Calculated properties

Q: What does DFT (PBEsol) give for O atoms dispersed at random in the lattice interstices of AlMo₃ (Pm-3n, no. 223) (12.0 per 100 lattice sites)?
A: The typical dNN(O–O) is 2.88 Å, the typical shortest O–Al distance for each O atom is 1.80 Å, the typical shortest O–Mo distance for each O atom is 2.01 Å, the typical dNN(Al–Al) is 4.10 Å, the typical shortest Al–Mo distance for each Al atom is 2.65 Å and the typical dNN(Mo–Mo) is 2.46 Å.